formula & functional & formation energy per atom [eV per atom] \\
\hline
chalcopyrite-ordered In0.5Ga0.5As & PET-OMAD-S (machine-learned potential) & -0.2 \\